Computed values

crystal, space group, functional, result
monoclinic Mg-Ag-Ga compound Mg₃Ag₄Ga₂, C2/m, DFT (r2SCAN), mean Bader basin volume (Mg) 6.3 Å³; mean Bader basin volume (Ag) 25.8 Å³; mean Bader basin volume (Ga) 19.3 Å³
orthorhombic vanadium palladium boride VPdB, Cmcm, DFT (r2SCAN), permittivity at 633 nm (ε1) -3.5; permittivity at 633 nm (ε2) 29
AlTiTaO6, P-31c, r2SCAN shifted to the HSE06 gap, refractive index at 589 nm (across c) 2.29; refractive index at 589 nm (along c) 2.31
orthorhombic MnSn₂SbTe₅, Cmc2₁, r2SCAN+rVV10, "electrons per atom (filled shells, Mn 3d) 5.5; band centre from the valence band top (filled shells, Mn 3d) -3.18 eV; electrons per atom (filled shells, Sn 5s) 1.9; band centre from the valence band top (filled shells, Sn 5s) -6.15 eV; electrons per atom (filled shells, Sn 5p) 2.0; electrons per atom (filled shells, Sb 5s) 1.9"